r2SCAN + T-matrix and Boltzmann transport predicts that N replacing P in 3C-GaP (defect conc. 1E20/cm³, charge 0) (remark: this method missed its lab check) has a lattice thermal conductivity (LTC) at T = 200 K of 122 W m⁻¹ K⁻¹, a lattice thermal conductivity (LTC) at T = 400 K of 58.6 W m⁻¹ K⁻¹ and a lattice thermal conductivity (LTC) at T = 600 K of 37.3 W m⁻¹ K⁻¹.
r2SCAN+rVV10 predicts that the band of the Ge-H stretch of GeH bonded to Ge and two Si (2 modes per cell) at the reacting site before the step H* + H* → H2(g) (at the two atoms of one dimer (Ge-H and Ge-H)) on otherwise uncovered (001) face of silicon in its 2×1 reconstruction (cell area 2.4 nm²) has an intensity-weighted band centre (harmonic) of 2079 cm⁻¹, a Morse-corrected vibrational frequency of 1998 cm⁻¹ and a harmonic freq. (deuterated, H → D) of 1480 cm⁻¹.
HSE06 on r2SCAN geometries gives a Ga atom (neighbours O at 1.82, 1.83, 1.87 and 1.97 Å; nearest metal Ga at 2.98 Å; 4.3 Å from the defect) at an O vacancy (charge +1; the missing O was bonded to 1 In and 3 Zn; nearest metals In at 1.9 Å, Zn at 2.3 Å, Zn at 2.3 Å, Zn at 2.5 Å and Ga at 3.8 Å) in InGaZnO₄ (amorphous, low density, 5.24 g/cm³) (remark: not checked against measurements; a learned potential made the glass; this method's Ga and In couplings were 30 to 70% too small in two measured radicals; the isotropic part lacks core polarization; this form is never the stable one in HSE06) an isotropic ⁶⁹Ga hyperfine interaction A_iso of 48.4 MHz, a principal ⁶⁹Ga hyperfine coupling constant of smallest magnitude of 46.2 MHz, an intermediate-magnitude principal component of the gallium-69 hyperfine interaction of 47.3 MHz and a principal ⁶⁹Ga hyperfine coupling constant of largest magnitude of 51.7 MHz.
DD-PBE0 on r2SCAN geometries gives an extra Ir atom in organosilicate glass (SiCOH) with two methyl groups to three Si (charge 0, mean over cells' lowest sites) (remark: not checked against measurements; the glass is a bond-switching model) a solution energy relative to a free Ir atom of -1.86 eV.
r2SCAN on r2SCAN+rVV10 geometries gives a vacuum-separated HfO₂ (112) slab containing 8 cation planes and constructed from the tetragonal structure (space group P42/nmc) (indexed with a = 3.6 Å, b = 3.6 Å, c = 5.2 Å, coverage of 1 HF per 36 Å² on each surface) (remark: not checked against measurements) an E(parent bulk) − E(monoclinic P21/c bulk) of 147.5 meV per cation.
PBE0-D3(BJ)//ωB97X-D3(BJ) predicts that the gas-phase dissociation AlHPh → AlPh + H (remark: not checked against measurements) has a bond dissociation energy at 0 K of 2.00 eV.
optB88-vdW on rev-vdW-DF2 geometries gives an ordered monolayer of the phosphonic acid C12H24F3O3P (R-PO(OH)2 → RPO3H* + H*, R = 12,12,12-trifluorododecyl, H* on a surface anion) on clean alpha-Al₂O₃ (0001) (remark: not checked against measurements; a small difference, which magnifies errors; at one density or more, includes a rearrangement of the surface; at one density or more, protons moved, so the layer isn't quite the equation's product) an incremental reaction energy per added molecule (3.41 → 3.83 nm⁻², negative if exothermic) of -3.6 eV.
PBE0-D3(BJ)//ωB97X-D3(BJ) predicts that the gas-phase MoOF₄···Si(NH₂)(OSiH₃)₃ reactant complex leading to MoO(NHSi(OSiH₃)₃)F₃ + HF (singlet; second reactant: a molecular model of an amino group on oxide; surface modeled: silicon oxynitride) (remark: not checked against measurements) has a H − H(separated reactants) at 298 K of -85.6 kJ/mol.
LAK on r2SCAN geometries predicts that a Ga atom (bonded to 5 O; to 4 O without the defect; 3.70 Å from the defect) at an O vacancy holding one H (charge -1; as H on metal; the missing O was bonded to 3 Ga; nearest metals Ga at 1.3 Å, Ga at 1.8 Å, Ga at 2.5 Å, Ga at 3.0 Å and Ga at 3.1 Å) in amorphous Ga2O3 (remark: such values missed their lab check; a learned potential made the glass; metals trap two of the electrons, and in HSE06 such forms are almost never as stable as charge +1; the sign means little, as η is near 1) has a nuclear quadrupole coupling constant C_Q of ⁷¹Ga of -11.5 MHz.
r2SCAN + T-matrix and Boltzmann transport gives P replacing Ga in zinc-blende GaAs (defect charge +2, carrier-phonon scattering not included) (remark: this method missed its lab check on dopants that give free carriers; the defect's scattering is probably a little low) a defect concentration giving ΔκL/κL,0 = −10% at room temperature of 2.8e+19 cm^-3 and a defect concentration giving ΔκL/κL,0 = −50% at room temperature of 5.8e+20 cm^-3.
rev-vdW-DF2//r2SCAN+rVV10 predicts that the reaction MoCl4* + H2 → MoHCl3* + HCl on amorphous SiO₂ at 4.1 OH per nm² with surface O-MoCl₄* formed via O-H* + MoCl₅ → O-MoCl₄* + HCl (1.45 nm² supercell) (remark: not checked against measurements; from a constrained structure, not a true saddle; one patch of a glass that a learned potential made; the precursor's own reaction is doubtful; the slab has a lower form) has a transition-state energy referenced to the reactants at infinite separation of 0.89 eV.
LAK on r2SCAN geometries gives an O atom (bonded to 2 In and 2 Zn; 3.46 Å from the defect) at interstitial H (charge -1; as a hydroxyl; nearest metals Zn at 2.0 Å, Zn at 2.2 Å, Zn at 2.6 Å, In at 2.6 Å and Zn at 2.7 Å) in amorphous ternary oxide containing indium and zinc in a mole ratio of 1 to 3 (remark: such values missed their lab check; a learned potential made the glass; it may ionize in a larger cell; metals trap two of the electrons, and in HSE06 such forms are almost never as stable as charge +1) a ¹⁷O quadrupolar coupling constant C_Q of 1.09 MHz.
detailed balance with unit sticking on RPBE//rev-vdW-DF2 gives the cyclo[C(CHCH₃)CHCHCHCH] surface species on ruthenium (0001) (remark: the same calculation in rev-vdW-DF2 missed its lab check on binding energies) a log10 of the rate constant for desorption in s⁻¹ at 200 °C of 0.5, a log10 of the rate constant for desorption in s⁻¹ at 300 °C of 3.7 and a log10 of the rate constant for desorption in s⁻¹ at 400 °C of 5.9.
ωB97X-D3(BJ) predicts that gaseous Ta(SiHCl2)Br4 has a dipole moment of 0.87 D.
ωB97M-V//r2SCAN+rVV10 predicts that the etch reaction 1/2 La2O3(s) + 3 HCl(g) + 2 PMe3(g) → LaCl3(PMe3)2(g) + 1.5 H2O(g) of bulk solid La₂O₃ in P-3m1 (remark: only r2SCAN+rVV10 has a lab check's verdict; the last uptake includes an O atom's return to its site) has an overall reaction energy, normalised to the number of atoms removed of -1.57 eV.
r2SCAN molecular dynamics gives one impact of a neutral 8 eV He atom on bare (100) face of W (perpendicular impact on a slab at 0 K, lateral offsets of 1.19 Å from an uppermost W and 1.11 Å from W lying 1.5 Å below the top, depth positive below the highest host atom) (remark: one trajectory, not a mean) a ΔE_pot(t = 24 fs) of 4.05 eV, a ΔE_pot(t = 33.9 fs) of 3.48 eV, a ΔE_pot(t = 46.2 fs) of 1.00 eV, a ΔE_pot(t = 56.7 fs) of 0.28 eV, a ΔE_pot(t = 63.5 fs) of 0.27 eV and a ΔE_pot(t = 108.7 fs) of 0.29 eV.
TASK gives C on Si's site near the interface of nitrided SiO2 on 4H-SiC(11-20) (2.3 Å into the 4H-SiC from interface 2, at a site bonded to 3 C + 1 N) (remark: one site in one model; one charge is only metastable; the same calculation in HSE06 missed its lab check) an ε(+1/0) − E_VBM, 4H-SiC of -0.53 eV and an ε(-1/-2) − E_VBM, 4H-SiC of 3.03 eV.
B2GP-PLYP-D3(BJ)//ωB97X-D3(BJ) predicts that gaseous SnCl2(OH)2 (name: dichlorodihydroxotin) (remark: not checked against measurements) has a vertical ionization energy of 11.98 eV, an adiabatic IP of 10.95 eV, an electron affinity (vertical) of 0.76 eV, an adiabatic EA of 1.99 eV and a vertical photodetachment energy of the anion of 3.51 eV.
r2SCAN+rVV10 gives an isolated gold adatom at an A step on Au(111) (remark: this method missed its lab check on barriers) a migration barrier on the upper terrace, by hopping of 0.134 eV, an Ea for hopping along the step foot of 0.489 eV, a hopping barrier for interlayer transport down the step, measured from the upper-edge site of 0.287 eV, an EES (hopping), descent saddle relative to terrace saddle of 0.004 eV, a step-descent barrier by exchange, from the upper step edge of 0.208 eV and an ESB for descent by exchange (descent transition state relative to terrace transition state) of -0.075 eV.
r2SCAN+rVV10 gives ZrO₂, tetragonal, S.G. P42/nmc, 6.25% of cation sites occupied by Ge (film constrained in plane to the (111) net of the polar phase, biaxially strained by -2%, own lowest-energy orientation, alloy modeled by one Zr₃₀Ge₂O₆₄ SQS) (remark: not checked against measurements) an ε∞ (mean) of 5.00.
transition-state theory on r2SCAN+rVV10 predicts that the reaction O-H* + HfCpCl3 → O-Hf(C5H5)Cl2* + HCl (HfCpCl3 = trichloro(cyclopentadienyl)hafnium) on Cu₂O(100) surface bearing 5.6 bridging OH groups per nm², representing the native oxide of copper (1.43 nm² supercell, gas pressure 10 Pa) (remark: this method missed its lab check on sticking probabilities; includes a rearrangement of the surface) has a kB T² d ln k/dT for the reaction from the adsorbed state at 250 °C of 0.65 eV, a log₁₀ of the Arrhenius prefactor for the surface reaction starting from the adsorbed state, in s⁻¹, at 250 °C of 12.5 and a lg(k/s⁻¹) for the reaction starting from the adsorbed state, 250 °C of 6.3.
transition-state theory on r2SCAN+rVV10 gives tetraisopropoxohafnium adsorbed on a full inhibitor layer of aniline (bound by aniline → C6H6N* + ½ H2; 5.4 per nm²), less one molecule per cell, on bare Cu(111) slab (1.48 nm² supercell, gas pressure 10 Pa) (remark: not checked against measurements; with estimated vibrations) a log10 θeq of the intact molecule at 250 °C, neglecting reactions of -8.5.
PBEsol predicts that Mg at the Σ3 (112)[1-10] symmetric tilt grain boundary in fcc Al (one solute atom per 0.78 nm²) (remark: the same calculation in r2SCAN missed its lab check) has a ΔE_seg for the most stable segregation site, bulk Al substitutional reference (negative = attractive) of -0.21 eV.
rev-vdW-DF2 on r2SCAN+rVV10 geometries gives the reaction P-O + H2O → P-OH + H-O of one molecule with one P-O bond in borophosphosilicate glass with three B and two P to 14 Si (modelled as Si28B6P4O75) (at one 1.57 Å bond picked as typical, with the attacked P bonded to 4 O, and the leaving O to 1 P and 1 Si at an angle of 127° to the bond) (remark: barely checked against measurements; the glass is a bond-switching model; other bonds change too; probably about 0.2 eV too low, to judge by coupled cluster on molecules; the highest of 3 saddles; the H passes by way of another atom; includes the molecule's move from another atom, where it may react more easily; a higher saddle may lie on the way) an activation energy Ea from the lowest-energy pre-reaction state at the bond of 1.68 eV.
HSE06 on r2SCAN geometries gives an In atom (bonded to 5 O; 2.48 Å from the defect) at interstitial H (charge -1; as a hydroxyl; nearest metals In at 2.5 Å, Zn at 2.5 Å, In at 2.9 Å, Zn at 3.0 Å and In at 3.2 Å) in non-crystalline In–Ga–Zn oxide with [In]:[Ga]:[Zn] = 2:2:1 (remark: such values missed their lab check, which had only other elements; a learned potential made the glass; metals trap two of the electrons, and in HSE06 such forms are almost never as stable as charge +1; includes a lasting rearrangement of the glass) a ¹¹⁵In NQCC (C_Q) of 333 MHz.
LC-ωPBE-D3(BJ)/SMD//B3LYP-D4 with no outer waters predicts that the aqueous conversion of [Mn(H3SiO4)(H2O)5]⁺ (octahedral, sextet, ligand bound by 1 O, protonated at O ×3) to [Mn(H3SiO4)(H2O)6]⁺ (pentagonal bipyramidal, sextet, ligand bound by 1 O, protonated at O ×3) (balanced by liquid water; ligand, in any protonation state: silicate) (remark: not checked against measurements) has a standard Gibbs energy change at 25 °C of 31.1 kJ/mol.
B2GP-PLYP-D3(BJ)//ωB97X-D3(BJ) gives the gas-phase dissociation Te(SiMe3)Cl → TeCl + SiMe3 (remark: not checked against measurements) a bond dissociation energy at 0 K of 2.89 eV.
transition-state theory on rev-vdW-DF2//r2SCAN+rVV10 predicts that the reaction Mo(C6H6)2 → C12H11Mo* + H* (by C-H scission, with the H going to the surface's N) on bare TiN(100) (1.16 nm² cell, gas at 10 Pa) (remark: this method missed its lab check on sticking probabilities; with estimated vibrations) has a lg(k/s⁻¹) for the reaction starting from the adsorbed state, 250 °C of 2.5.
r2SCAN with HSE06 band edges + a polaron self-interaction correction gives La replacing Hf in ordered Hf₀.₅Zr₀.₅O₂ in Cmmm (remark: this method missed its lab check on levels) a ZPL energy for electron capture by the 0 charge state of 4.67 eV, a structural relaxation energy after a defect of charge 0 captures an electron of 1.23 eV, a mean energy of the phonons coupled to electron capture by a center of charge 0 of 50 meV, a lower limit on the Huang–Rhys factor for electron capture by a center of charge 0 of 24.6, a classical electron capture barrier for charge state 0 of 2.41 eV and an emission FWHM at room temperature for electron capture in charge state 0 of 0.68 eV.
TASK on r2SCAN geometries predicts that ZnO (P63mc) with B on 6.25% of the Zn sites (2.6×10²¹ cm⁻³) (periodic array of neutral dopants, at the undoped r2SCAN lattice, no spin-orbit coupling) (remark: not checked against measurements) has a ΔE of the lowest split CBM level (doped minus undoped) of -0.390 eV, a spectral weight of the lowest CBM-derived level of 87 %, a ΔEC on doping, 2nd-lowest sublevel of the split edge of 1.736 eV and a spectral weight of the second-lowest sublevel of the split CBM of 7 %.
r2SCAN predicts that 4H-SiC (P63mc) with Ge on 1.56% of the C sites (7.6×10²⁰ cm⁻³) (periodic array of neutral dopants, site beside 4 Si (quasi-cubic), at the undoped r2SCAN lattice, site symmetry 3m, no spin-orbit coupling) (remark: not checked against measurements; another form is close in energy, and other methods may prefer it; the valence band edge is ill-defined) has a theoretical average in-gap impurity band energy relative to the VBM of 0.23 eV, a theoretical energy of the in-gap impurity band bottom with respect to the valence band edge of -0.03 eV, a theoretical E_max(in-gap impurity band) − Ev of 0.42 eV, a filling fraction of the dopant-induced band in the gap of 100 %, a percentage germanium character of the dopant-induced band in the gap of 23 % and a proportion of the impurity-induced gap states on the germanium atom's nearest neighbours of 16 %.
r2SCAN predicts that an O atom (bonded to 3 In and 1 Zn; 3.50 Å from the defect) at an O vacancy holding one H (charge +1; as H on metal; the missing O was bonded to 4 In; nearest metals In at 2.0 Å, In at 2.1 Å, In at 2.2 Å, In at 2.8 Å and In at 3.7 Å) in non-crystalline In–Ga–Zn oxide with [In]:[Ga]:[Zn] = 4:1:1 (remark: not checked against measurements; a learned potential made the glass; without the cell's charged background, about 0.2 eV higher per unit of positive charge; with the core hole its sign may differ) has an O 1s XPS binding energy shift (initial-state approximation) referenced to the mean of all O sites in the defect-free film of -0.09 eV and a ΔEB(O 1s, initial state) with respect to the same site in the defect-free cell of 0.19 eV.